First-principles data

Calculations on triclinic C24H26N4O6S2 (P-1, no. 2) with r2SCAN+rVV10 yield an effective hole mass parallel to b of 0.74 m0.